DFT results

1. the reaction HCOOH* → CHOH* + O* on Mo(110) precovered with 3.6 PF3 per nm², 1.12 nm² cell: r²SCAN+rVV10//rev-vdW-DF2 (remark: the same calculation in rev-vdW-DF2 missed its lab check on clean surfaces' barriers; any barrier to entering the layer is left out) energy of the transition state relative to the gas-phase reactant -1.67 eV
2. In-Ga-Zn oxide (amorphous, 2:1:2 metal atomic ratio), Zn atom (bonded to 5 O; 3.84 Å from the defect) at an O vacancy holding one H (charge +1; as H on metal; the missing O was bonded to 1 In, 1 Ga and 1 Zn; nearest metals Ga at 1.9 Å, Zn at 2.2 Å, Zn at 2.7 Å, In at 3.0 Å and Ga at 3.7 Å): r2SCAN (remark: such values missed their lab check; a learned potential made the glass; the sign means little, as η is near 1) quadrupole coupling C_Q of ⁶⁷Zn -12.8 MHz, field-gradient asymmetry η 1